Calculated properties

With GGA-PBE, we obtain for fcc elemental iron(001) surface (3.5 Å slab) (remark: not the ground state) a mean nearest-neighbor separation of 2.471 angstrom, a slab thickness between the outermost nuclei of 1.891 angstrom and a min. internuclear distance of 2.471 angstrom.

Calculations on tungsten digermanide(100) surface (I4/mmm, tetragonal) (5.0 Å slab) with GGA-PBEsol yield a mean nearest-neighbor separation of 2.548 angstrom, a slab thickness between the outermost nuclei of 3.526 angstrom and a min. internuclear distance of 2.372 angstrom.

Calculations on a 2D sheet of BiSbTe3 (C2/m, monoclinic) (number of layers: 1) with PBE+D3(BJ) yield a mean nearest-neighbor separation of 3.025 angstrom, a separation of the outermost nuclei along the surface normal of 7.507 angstrom, a unit-cell parameter a of 4.291 angstrom and a cell parameter along the b axis of 7.445 angstrom.

With GGA-PBEsol, we obtain for SnPdCuAg(100) surface (Pmn21, orthorhombic) (9.0 Å slab) a mean nearest-neighbor separation of 2.712 angstrom, a slab thickness between the outermost nuclei of 7.048 angstrom and a min. internuclear distance of 2.673 angstrom.

With GGA-PBE, we obtain for ordered InAs0.5Sb0.5(100) surface (Pmn21, orthorhombic) (6.8 Å slab) a mean nearest-neighbor separation of 2.717 angstrom, a slab thickness between the outermost nuclei of 5.239 angstrom and a min. internuclear distance of 2.652 angstrom.

Calculations on Al2InP3(100) surface (I-4m2, tetragonal) (5.9 Å slab) with GGA-PBEsol yield a mean nearest-neighbor separation of 2.390 angstrom, a slab thickness between the outermost nuclei of 4.511 angstrom and a min. internuclear distance of 2.344 angstrom.

Calculations on the (001) surface of BaPtSi (P213) (9.9 Å film) with GGA-PBEsol yield a mean nearest-neighbor separation of 2.585 angstrom, a slab thickness between the outermost nuclei of 8.514 angstrom and a min. internuclear distance of 2.301 angstrom.

Calculations on the (010) surface of Al5P2As2Sb (Imm2) (6.0 Å film) with r²SCAN yield a mean nearest-neighbor separation of 2.417 angstrom, a slab thickness between the outermost nuclei of 4.878 angstrom and a min. internuclear distance of 2.348 angstrom.

With r²SCAN, we obtain for ordered Ba0.2Sr0.8(0001) surface (R-3m, rhombohedral) (17.2 Å slab) a mean nearest-neighbor separation of 4.255 angstrom, a slab thickness between the outermost nuclei of 14.08 angstrom and a min. internuclear distance of 4.231 angstrom.

With GGA-PBEsol, we obtain for the (110) surface of zinc-blende TiC (F-43m) (6.7 Å film) a mean nearest-neighbor separation of 1.965 angstrom, a slab thickness between the outermost nuclei of 4.822 angstrom and a min. internuclear distance of 1.956 angstrom.

Calculations on the (010) surface of Fe3CoNi2 (C2/m) (3.6 Å film) with GGA-PBE yield a mean nearest-neighbor separation of 2.417 angstrom, a slab thickness between the outermost nuclei of 1.776 angstrom and a min. internuclear distance of 2.403 angstrom.

Calculations on Cu4Ag3Pt(11-20) surface (R3m, rhombohedral) (6.8 Å slab) with GGA-PBEsol yield a mean nearest-neighbor separation of 2.540 angstrom, a slab thickness between the outermost nuclei of 5.888 angstrom and a min. internuclear distance of 2.364 angstrom.

With DFT-LDA, we obtain for ordered Hf0.5Ti0.5N(110) surface (P4/mmm, tetragonal) (8.7 Å slab) a mean nearest-neighbor separation of 2.074 angstrom, a slab thickness between the outermost nuclei of 6.622 angstrom and a min. internuclear distance of 1.950 angstrom.

With GGA-PBEsol, we obtain for the (010) surface of brookite TiO2 (Pbca) (9.2 Å film) a mean nearest-neighbor separation of 1.842 angstrom, a slab thickness between the outermost nuclei of 8.786 angstrom and a min. internuclear distance of 1.779 angstrom.

Calculations on w-boron nitride(11-20) surface (6.4 Å slab) with GGA-PBEsol yield a mean nearest-neighbor separation of 1.490 angstrom, a slab thickness between the outermost nuclei of 5.013 angstrom and a min. internuclear distance of 1.413 angstrom.

With GGA-PBEsol, we obtain for ordered Hf0.5Ti0.5C(110) surface (P4/mmm, tetragonal) (8.9 Å slab) a mean nearest-neighbor separation of 2.175 angstrom, a slab thickness between the outermost nuclei of 6.828 angstrom and a min. internuclear distance of 2.073 angstrom.